tetragonal BaSrTi2O6(110) [perovskite (100)] deposited on cubic CaS(100) was studied in r2SCAN+rVV10 with HSE06 band edges, where its hole barrier from BaSrTi2O6 into CaS equals -1.72 eV and its electron barrier from CaS into BaSrTi2O6 equals -1.81 eV.
rhombohedral RbSmO2(10-11) deposited on cubic MgTe2(110) was studied in r2SCAN+rVV10 with HSE06 band edges (remark: 4f levels left out), where its hole barrier from RbSmO2 into MgTe2 equals -1.00 eV and its electron barrier from MgTe2 into RbSmO2 equals 2.14 eV.
P2/c ScNbO4(110) on Fm-3m Xe(110) was studied in r2SCAN+rVV10 with HSE06 band edges, where its hole barrier from ScNbO4 into Xe equals 0.149 eV and its electron barrier from Xe into ScNbO4 equals -1.68 eV.
cubic AlP(100) deposited on tetragonal Bi2O2Te(112), coincidence cell 3 was studied in r2SCAN+rVV10 with HSE06 band edges, where its hole barrier from AlP into Bi2O2Te equals -0.689 eV and its electron barrier from Bi2O2Te into AlP equals 1.38 eV.
Within r2SCAN+rVV10 with HSE06 band edges, cubic GaAs(111)B deposited on α-GaGeTe(0001) is found to have a hole barrier from GaAs into GaGeTe of 0.608 eV and an electron barrier from GaGeTe into GaAs of 1.11 eV.
Within r2SCAN+rVV10 with HSE06 band edges, orthorhombic perovskite BaPbO3(001) deposited on cubic BaSnO3(110) is found to have a hole barrier from BaPbO3 into BaSnO3 of 0.439 eV and an electron barrier from BaSnO3 into BaPbO3 of -1.63 eV.
Within r2SCAN+rVV10 with HSE06 band edges, cubic NaBr(110) deposited on monoclinic Cu2SiS3(010) is found to have a hole barrier from NaBr into Cu2SiS3 of -1.92 eV and an electron barrier from Cu2SiS3 into NaBr of 0.911 eV.
Within r2SCAN+rVV10 with HSE06 band edges, tetragonal BaHI(001) deposited on tetragonal CuInS2(110) is found to have a hole barrier from BaHI into CuInS2 of -0.904 eV and an electron barrier from CuInS2 into BaHI of 1.40 eV.
Within r2SCAN+rVV10 with HSE06 band edges, P63/mmc AgCoO2(10-10) on F-43m GaAs(110) is found to have a hole barrier from AgCoO2 into GaAs of -1.41 eV and an electron barrier from GaAs into AgCoO2 of 0.0808 eV.
Within r2SCAN+rVV10 with HSE06 band edges, tetragonal MgF2(110) deposited on trigonal HfSe2(0001) is found to have a hole barrier from MgF2 into HfSe2 of -5.62 eV and an electron barrier from HfSe2 into MgF2 of 3.01 eV.
Within r2SCAN+rVV10 with HSE06 band edges, SiO2(001) (P41212) deposited on λ-NdBO3(101) (remark: 4f levels left out) is found to have a hole barrier from SiO2 into NdBO3 of -0.234 eV and an electron barrier from NdBO3 into SiO2 of 0.899 eV.
Within r2SCAN+rVV10 with HSE06 band edges, hexagonal WSe2(0001) deposited on cubic Ar(111) is found to have a hole barrier from WSe2 into Ar of 6.06 eV and an electron barrier from Ar into WSe2 of -2.94 eV.
Within r2SCAN+rVV10 with HSE06 band edges, rhombohedral YOF(0001) deposited on cubic CaF2(111) is found to have a hole barrier from YOF into CaF2 of 2.80 eV and an electron barrier from CaF2 into YOF of -0.0318 eV.
R-3c LaAlO3(10-14) on P-4m2 CdZnTe2(100) [zincblende (110)] was studied in r2SCAN+rVV10 with HSE06 band edges, where its hole barrier from LaAlO3 into CdZnTe2 equals -2.91 eV and its electron barrier from CdZnTe2 into LaAlO3 equals 0.808 eV.
Within r2SCAN+rVV10 with HSE06 band edges, cubic K2O(111) deposited on monoclinic Te2O5(100) is found to have a hole barrier from K2O into Te2O5 of 1.03 eV and an electron barrier from Te2O5 into K2O of 0.911 eV.
cubic Ag2O(100) deposited on cubic NaBr(100) was studied in r2SCAN+rVV10 with HSE06 band edges, where its hole barrier from Ag2O into NaBr equals 1.83 eV and its electron barrier from NaBr into Ag2O equals -2.47 eV.
4H SiC(11-20) on I41/amd ScPO4(110) was studied in r2SCAN+rVV10 with HSE06 band edges, where its hole barrier from SiC into ScPO4 equals 3.27 eV and its electron barrier from ScPO4 into SiC equals -0.296 eV.
Within r2SCAN+rVV10 with HSE06 band edges, cubic KMgF3(100) deposited on cubic Si(100) is found to have a hole barrier from KMgF3 into Si of -4.87 eV and an electron barrier from Si into KMgF3 of 3.81 eV.
tetragonal Zr3GeO8(001) deposited on β-TeO3(01-12) was studied in r2SCAN+rVV10 with HSE06 band edges, where its hole barrier from Zr3GeO8 into TeO3 equals 0.830 eV and its electron barrier from TeO3 into Zr3GeO8 equals 3.40 eV.
cubic KCl(100) deposited on anti-K2NiF4-type Ca4P2O(001) was studied in r2SCAN+rVV10 with HSE06 band edges, where its hole barrier from KCl into Ca4P2O equals -4.20 eV and its electron barrier from Ca4P2O into KCl equals 0.358 eV.
Within r2SCAN+rVV10 with HSE06 band edges, tetragonal Ga2AsP(112) [zincblende (110)] deposited on rhombohedral KErTe2(10-14) (remark: 4f levels left out) is found to have a hole barrier from Ga2AsP into KErTe2 of -0.0127 eV and an electron barrier from KErTe2 into Ga2AsP of 0.101 eV.
orthorhombic CsO(011) deposited on rhombohedral Al2O3(0001) was studied in r2SCAN+rVV10 with HSE06 band edges, where its hole barrier from CsO into Al2O3 equals 2.93 eV and its electron barrier from Al2O3 into CsO equals -2.04 eV.
monoclinic TaON(111) deposited on cubic Si(100) was studied in r2SCAN+rVV10 with HSE06 band edges, where its hole barrier from TaON into Si equals -2.22 eV and its electron barrier from Si into TaON equals -0.254 eV.
Within r2SCAN+rVV10 with HSE06 band edges, C2/m BiSe2(100) on Ia-3 Mg3P2(110) is found to have a hole barrier from BiSe2 into Mg3P2 of 0.400 eV and an electron barrier from Mg3P2 into BiSe2 of -0.887 eV.